Computed values

- clean (110) surface of GaSb, reaction InCH3(g) → InCH3* (adsorption of a growth species), surface cell area 1.58 nm²: rev-vdW-DF2//r2SCAN+rVV10 (remark: not checked against measurements) adsorption energy (negative if bound) -1.57 eV
- clean GaAs(110), reaction InCH3(g) → InCH3* (adsorption of a growth species), 1.35 nm² cell: HSE06-D3(BJ)//r2SCAN+rVV10 (remark: not checked against measurements) adsorption energy (negative if bound) -2.01 eV
- one Ar atom on free-standing graphene with a divacancy rebuilt as three pentagons and three heptagons: r2SCAN+rVV10 (remark: r2SCAN+rVV10 missed its lab check on the few such cases measured) adsorption energy (in its physisorption well, negative if bound) -0.103 eV
- B adatom on the mixed Ni/Si-terminated NiSi(010) surface, b < a < c setting, B coverage 1.7 nm⁻², lowest-energy site: r2SCAN+rVV10 on rescaled rev-vdW-DF2 geometries (remark: the same calculation in rev-vdW-DF2 missed its lab check on pure metals) adsorption energy (B taken from gaseous BH3 minus 3/2 H2, negative if exothermic) -0.47 eV
- atomic Cl on the Si-terminated C49-TiSi2(021) surface, axes a < c < b, 1.2 Cl atoms/nm², most stable site: BEEF-vdW on rescaled rev-vdW-DF2 geometries (remark: the same calculation in rev-vdW-DF2 missed its lab check on pure metals; the real surface would probably be partly covered by its own adatoms) adsorption energy (Cl taken from gaseous HCl minus ½ H2, negative if exothermic) -1.27 eV
- atomic F on the stepped Ir(211) surface, 1.4 F atoms/nm², most stable site: rev-vdW-DF2 (remark: this method missed its lab check on pure metals) adsorption energy (F taken from gaseous HF minus ½ H2, negative if exothermic) -0.44 eV
- H-terminated InN(0001), reaction AlCH3(g) → AlCH3* (adsorption of a growth species), H on 3 of every 4 surface atoms, 1.30 nm² slab cell: RPBE//r2SCAN+rVV10 (remark: not checked against measurements) adsorption energy (negative if bound) -2.37 eV
- BH3 adsorbed on bare cubic TaN(100), distorted, coverage 0.65 per nm², intact: rev-vdW-DF2 (remark: the same calculation in r2SCAN+rVV10 missed its lab check; the thin slab distorts; the surface is metastable, as it has a lower form) adsorption energy (against half a free B2H6 molecule) -1.54 eV
- atomic H on the Al-terminated θ-CuAl2(001) surface, H at 1.4 at./nm², strongest binding site: BEEF-vdW on rescaled rev-vdW-DF2 geometries (remark: the same calculation in rev-vdW-DF2 missed its lab check on pure metals) adsorption energy (H taken from gaseous ½ H2, negative if exothermic) -0.01 eV
- single Cl2 molecule on free-standing monolayer hexagonal BN with a four-ring, pyrene-like nanopore of 16 missing atoms, rimmed by 10 atoms each with one H, relaxed defect has inequivalent sides, one taken as the top: rev-vdW-DF2 on r2SCAN+rVV10 geometries (remark: r2SCAN+rVV10 missed its lab check on the few such cases measured; the molecule can also react with the sheet) adsorption energy (in its physisorption well on the way in from above, negative if bound) -0.259 eV
- AlMe2Cl adsorbed on bare diamond(100), with symmetric dimers (2×1), coverage 0.99 per nm², intact: r2SCAN+rVV10 (remark: this method missed its lab check; partly dissociated, with a bond stretched by over 18%; at best metastable, as a reacted form is lower in r2SCAN+rVV10) adsorption energy (against half a free [AlMe2Cl]2 molecule) -0.91 eV
- isolated NO molecule on an unsupported 1H-MoS2 monolayer containing a vacancy of one Mo together with all six of its S neighbours: RPBE-D3(0) on r2SCAN+rVV10 geometries (remark: r2SCAN+rVV10 missed its lab check on the few such cases measured; the molecule can also react with the sheet) adsorption energy (in its physisorption well, negative if bound) -0.174 eV
- clean (110) surface of AlSb, reaction As2(g) → As2* (adsorption of a growth species), surface cell area 1.61 nm²: r2SCAN+rVV10 (remark: not checked against measurements) adsorption energy (negative if bound) -1.62 eV
- adsorbed N atom on ScSi(010) with Sc termination, axes c < a < b, 1.7 N atoms/nm², most stable site: BEEF-vdW on rescaled rev-vdW-DF2 geometries (remark: the same calculation in rev-vdW-DF2 missed its lab check on pure metals; run without spin, though it may be magnetic) adsorption energy (N taken from gaseous NH3 minus 3/2 H2, negative if exothermic) 0.11 eV
- C adatom on Mo(111), C at 1.9 at./nm², strongest binding site: rev-vdW-DF2 (remark: this method missed its lab check on pure metals) adsorption energy (C taken from gaseous CH4 minus 2 H2, negative if exothermic) 1.17 eV
- atomic B on the stepped Ru(10-15) surface, 1.0 B atoms/nm², most stable site: RPBE on rescaled rev-vdW-DF2 geometries (remark: the same calculation in rev-vdW-DF2 missed its lab check on pure metals) adsorption energy (B taken from gaseous BH3 minus 3/2 H2, negative if exothermic) -1.59 eV
- clean InP(111)A-2×2, reaction GaCl(g) → GaCl* (adsorption of a growth species), 1.80 nm² cell: r2SCAN+rVV10 (remark: not checked against measurements) adsorption energy (negative if bound) -1.50 eV
- atomic S on the Si-terminated hexagonal MoSi2(10-11) surface, S at 1.4 at./nm², strongest binding site: BEEF-vdW on rescaled rev-vdW-DF2 geometries (remark: the same calculation in rev-vdW-DF2 missed its lab check on pure metals) adsorption energy (S taken from gaseous H2S minus H2, negative if exothermic) -1.47 eV
- clean (110) surface of InSb, reaction InCH3(g) → InCH3* (adsorption of a growth species), surface cell area 1.80 nm²: r2SCAN+rVV10 (remark: not checked against measurements) adsorption energy (negative if bound) -1.68 eV